Computed values

DFT (PBEsol) gives a neutral O interstitial in Ti3Si (space group Pm-3n) (32-atom cell) a density of states within about 0.4 eV of the Fermi level of 1.262 states/eV per atom.
DFT (r2SCAN) predicts that hexagonal ZrAuIn (space group P63/mmc) has a formation energy of -0.5 eV per atom.
DFT (PBEsol) gives rhombohedral In5NAs3Sb (space group R3m) an elastic constant C33 of 110.8 GPa, an elastic constant C44 of 20.65 GPa, a Poisson's ratio (Hill average) of 0.332, a Vickers hardness (empirical estimate) of 3.241 GPa, a longitudinal speed of sound in a polycrystal of 3.827 km/s and a transverse speed of sound in a polycrystal of 1.918 km/s.
HSE06+D3 predicts that a two-dimensional crystal of orthorhombic Pd2S3 (space group Pmmn) (2 layers thick) has an electron affinity of 4.4 eV.
DFT (r2SCAN) predicts that η-Mn3N2 (101) (slab thickness = 5.4 Å) (remark: not the ground state; doubtful: the run may have ended in a false, metastable or unconverged electronic or spin state) has a work function of 3.2 eV.
DFT (r2SCAN) predicts that a (110) slab of RuCuZn2 (~8 Å thick, outermost Cu replaced by Ni) has a density of states within about 0.2 eV of the Fermi level of 0.882 states/eV per atom.
DFT (r2SCAN) gives the point defect Vac_F[0] (site 1 of 6) in a sheet of ZnBi2F12 (30-atom host supercell) (remark: doubtful) an electron affinity of 8.3 eV.
DFT (PBEsol) predicts that Y5ScAl4 (space group P4/mmm) (remark: without LO-TO splitting) has a highest zone-center phonon frequency of 238 cm⁻¹.